We ran HSE06 on chromium replacing indium in bixbyite In$_2$O$_3$ (space group Ia$\bar{3}$) (charge +2, spin 1/2, on the In site with 6 O at a mean 2.19 Å, about C2 symmetry, nucleus: In with 6 O at 2.12 to 2.32 Å, 3.35 Å from the atom with the most spin, mean of 2 alike) (remark: the isotropic part lacks core polarization) and found that its ¹¹⁵In HFC tensor principal value closest to zero is 54.0 MHz, its ¹¹⁵In A-tensor principal component (middle in magnitude) is 54.1 MHz and its ¹¹⁵In HFC tensor principal value of greatest magnitude is 62.9 MHz.